First-principles data

Hf on Zn's site with added H near the interface of amorphous HfO2 on amorphous InGaZn4O7, 2.1 Å into the amorphous InGaZn4O7 from interface 1 by HSE06 (remark: one site in one model; binding against interstitial H probably comes from the glass's unlike sites, not an attraction; not checked against measurements) => binding energy of H relative to interstitial H at 5.8 Å into the amorphous InGaZn₄O₇, positive for bound, E_F at the a-InGaZn₄O₇ midgap 0.58 eV